Simulation summary

| compound | symmetry | case | theory | remark | result |
|---|---|---|---|---|---|
| the Al-terminated θ-CuAl2(110) / 2 atomic planes of rock-salt TiN(001) / Al-terminated θ-CuAl2(110) junction | - | listed from the bottom up, matched at 5:12:5 surface cells, strained by up to 2.8%, each crystal's close-packed rows turned from the last one's by 16° then 16° | GGA-PBEsol | the same calculation in r2SCAN missed its lab check; an idealized interface | work of adhesion (between the TiN and the upper CuAl2) 1.24 J/m² |
| the aqueous conversion of [Al(C6H5O2)(H2O)4]²⁺ (octahedral, singlet, ligand bound by 1 phenolic O and 1 phenolic OH, protonated at coordinated phenolic O) to [Al(C6H5O2)(H2O)5]²⁺ (octahedral, singlet, ligand bound by 1 phenolic O, protonated at phenolic O) | - | balanced by liquid water; ligand, in any protonation state: catecholate | ωB97M-V/SMD//B3LYP-D4 with no outer waters | not checked against measurements | standard Gibbs energy change at 25 °C 8.7 kJ/mol |
| amorphous SiO2 with 4.1 OH/nm² | - | reaction O-[C4H12NSi]* + Hf(NO3)4 → O-Hf(NO3)3* + [C4H12NSi]NO3 at a full inhibitor layer of bis(dimethylamino)dimethylsilane (bound by SiMe2(NMe2)2 + H* → SiC4H12N* + C2H7N; 2.1 per nm²), less one molecule per cell,, 1.45 nm² cell, gas at 10 Pa | transition-state theory on optB88-vdW//r2SCAN+rVV10 | not checked against measurements; one patch of a glass that a learned potential made; the reference layer relaxed to a lower form; the slab has a lower form; with estimated vibrations | log10 of the rate constant of the reaction from the adsorbed state in s⁻¹ (250 °C) -8.0 |
| amorphous phase of In-Ga-Zn-O with 2:1:1 cation stoichiometry | - | In atom (neighbours O at 2.01, 2.10, 2.16, 2.32 and 2.45 Å; nearest metal In at 3.08 Å), defect-free, quenched sample 3 | LAK ΔSCF on r2SCAN geometries | not checked against measurements; a learned potential made the glass | core-level In 3d binding-energy shift (relative to its element's mean in the defect-free film) 0.73 eV |
| wurtzite ZnO | P63mc | carbon replacing oxygen (C_O), charge +1, spin 3/2, about C3v symmetry, nucleus: O with 4 Zn at 1.94 to 1.99 Å, 3.22 Å from the atom with the most spin, mean of 3 alike | HSE | this charge is never the stable one | net p spin on the atom (in its PAW sphere) 0.039 electrons |
| SiO2/Si(111) stack | - | Si atom (bonded to 3 O at 1.62 to 1.64 Å and 1 Si at 2.45 Å; 1.3 Å from the defect's centre; 6.1 Å into the amorphous SiO2 from the interface) at an O vacancy (charge 0; 5.6 Å into the amorphous SiO2 from the interface) in a stack | PBEsol ΔSCF on HSE06 geometries | atoms' shifts narrowly missed their lab check; one small model of the interface; the frozen core made Si's shifts 12% too large in test molecules | core-level Si 2p binding-energy shift (relative to the same atom without the defect) -0.68 eV; initial-state part of the Si 2p shift (relative to the same atom without the defect) -0.21 eV; final-state (screening) part of the Si 2p shift (relative to the same atom without the defect) -0.47 eV |
| 2H-AlN | - | interstitial oxygen atom (O_i), charge -1, spin 1/2, about Cs symmetry | PBEsol on HSE06 geometries | this charge is never the stable one | net spin on all the Al atoms 0.06 electrons; net spin on all the N atoms 0.70 electrons; net spin on all the O atoms 0.24 electrons |
| wurtzite GaN | P63mc | nitrogen interstitial neighboring aluminum replacing gallium (N_i–Al_Ga), charge +1, spin 1, about Cs symmetry, nucleus: N with 1 N at 1.26 Å, 1 Al at 1.90 Å and 1 Ga at 1.98 Å, part of the defect, 1.26 Å from the atom with the most spin | PBEsol on HSE06 geometries | - | isotropic ¹⁴N hyperfine coupling a 5.04 MHz; axial ¹⁴N hyperfine coupling b (A∥ = a + 2b) 10.2 MHz; quadrupole coupling eQVzz/h of ¹⁴N -0.53 MHz; net spin on the atom (in its Voronoi cell) 0.748 electrons |